Computed values

Crystal & Symmetry & Functional & Formation energy [eV/atom] \\
\hline
Ta$_2$Ag$_2$Al$_2$C & R$\bar{3}$m & r²SCAN & -0.34 \\
Zn$_{19}$Hf$_{20}$N$_{40}$ & Cm & r²SCAN & -1.11 \\
TlRh$_3$O$_6$ & Cmmm & r²SCAN & -0.91 \\
CaScO$_2$ & R$\bar{3}$m & r²SCAN & -3.14 \\
Ti4In2C3 & P-3m1 & r²SCAN & -0.77 \\
Rh$_5$Cd$_2$B$_2$As & P4/mbm & LDA & -0.35 \\
Sc$_5$ZrN$_4$ & P6$_3$/mmc & r²SCAN+rVV10 & -1.79 \\
Mn$_{11}$CrSe$_{12}$ & C2/m & HSE06 & -1.02 \\
Ge$_2$S$_3$ & P2$_1$/c & r²SCAN & -0.33 \\
Li$_2$Ti$_3$Si$_3$C & P6$_3$/mcm & r²SCAN & -0.56 \\
WMo$_2$C$_2$O$_2$ & R$\bar{3}$m & r²SCAN & -0.96 \\
Ca$_3$Zn$_3$Te$_2$O$_{12}$ garnet & - & r²SCAN+rVV10 & -2.16 \\
Ca3YF9 & Pm-3m & r²SCAN+rVV10 & -4.28 \\
BeZnAsI & P3m1 & r²SCAN+rVV10 & -0.20 \\
Sr2SnSe3 & P-3m1 & r²SCAN & -1.69 \\
Na$_4$In$_2$Te$_3$ & R$\bar{3}$m & r²SCAN+rVV10 & -0.78 \\
scheelite lithium yttrium fluoride & - & r²SCAN & -4.06 \\
Al$_{31}$Sn$_{16}$BiTe$_{16}$ & P2 & HSEsol & -0.15 \\
Tl2WO6 & P321 & HSE06 & -1.23 \\
Bi$_4$Sb$_3$Br$_{21}$ & R$\bar{3}$ & r²SCAN+rVV10 & -0.74 \\
TmTiGe & P4/nmm & r²SCAN & -0.81 \\
YHfN & R$\bar{3}$m & r²SCAN & -1.25 \\
Mo$_3$PtN & Pm$\bar{3}$m & r²SCAN & -0.29 \\
TlHf$_{21}$Sb$_{13}$N$_{15}$ & R3 & r²SCAN & -1.16 \\